Calculations on the gas-phase reaction LiCl → Li + Cl with a collision-limit estimate on ωB97M(2)//PBE0-D3(BJ) (remark: not checked against measurements) yield a log10 of an upper bound on the high-pressure rate constant in s⁻¹ (200 °C) of -35.6, a log10 of an upper bound on the high-pressure rate constant in s⁻¹ (300 °C) of -26.7 and a log10 of an upper bound on the high-pressure rate constant in s⁻¹ (400 °C) of -20.5. With r²SCAN+rVV10, we obtain for the reaction Si-O + NH3 → Si-NH2 + H-O of one molecule with one Si-O bond in amorphous MgSiO3 (at one 1.63 Å bond picked as typical, with the attacked Si bonded to 4 O, and the leaving O to 2 Si at an angle of 125° to the bond) (remark: this method missed its lab check on reaction energies; a learned potential made the glass; other bonds change too; the search is unsure in glasses with a metal) a reaction energy (from the free gas and the empty glass, negative if favourable) of 1.68 eV. With r2SCAN meta-GGA, we obtain for off-center Mo_Co in cubic cobalt disilicide (Fm3̄m) (remark: not checked against measurements) a formation energy relative to that of Mo's most stable site (extreme Co-rich limit, where a native defect costs no energy) of 1.55 eV, a formation energy relative to that of Mo's most stable site (extreme Si-rich limit, where a native defect costs no energy) of 0.61 eV and a formation energy relative to that of Mo's most stable site (chemical potentials midway between their two extremes) of 1.08 eV. With scalar-relativistic LDA, we obtain for the gallium–iridium neutral-atom pair in isolation (lowest state found, referenced to the free atoms) (remark: not checked against measurements; lacks spin-orbit coupling, which matters here) an interaction energy (1.6 Å apart) of 6.067 eV, an interaction energy (1.8 Å apart) of -1.100 eV, an interaction energy (2 Å apart) of -3.767 eV and an interaction energy (2.2 Å apart) of -4.405 eV.